When FeAlRh2O6 (space group P-6m2) is calculated with LDA+U, by the generalised Bloch theorem, the period of the spin spiral, by the generalised Bloch theorem is 5 Å.
When Fe2TiO5 (space group C2/m, no. 12) is calculated with LDA+U, by the generalised Bloch theorem, the period of the spin spiral, by the generalised Bloch theorem is 8 Å.
When MnPdGe (space group Pnma, no. 62) is calculated with LDA, by the generalised Bloch theorem, the period of the spin spiral, by the generalised Bloch theorem is 23 Å.
When Li3Mg2Ni2RuO8 (space group Cmm2, no. 35) is calculated with LDA+U, by the generalised Bloch theorem (remark: with a gain too small to trust), the period of the spin spiral, by the generalised Bloch theorem is 10 Å.
We ran LDA, by the generalised Bloch theorem on Li2MnSn2Ta4S9 (space group R3m, no. 160) and found that its period of the spin spiral, by the generalised Bloch theorem is 10 Å.